DFT results

TM gives ordered Ge0.75Si0.25 [P3m1] a formation energy of 0.02 eV per atom.
GGA-PBEsol predicts that In2ZrF6 [C2/m] (+2% uniaxial strain along [100]) has an energy relative to the unstrained cell of 0.561 meV/atom and a uniaxial stress, positive in tension of 0.440 GPa.